clean (110) face of AlAs, neutral P atom on As's site, in-plane supercell area 1.36 nm² by ωB97M-V//r2SCAN+rVV10 (remark: r2SCAN+rVV10 missed its lab check) -> segregation energy from the sixth atomic layer to the top atomic layer (negative if favourable) 0.15 eV, segregation energy from the sixth atomic layer to the second atomic layer (negative if favourable) -0.01 eV, segregation energy from the sixth atomic layer to the third atomic layer (negative if favourable) 0.03 eV, segregation energy from the sixth atomic layer to the fourth atomic layer (negative if favourable) 0.00 eV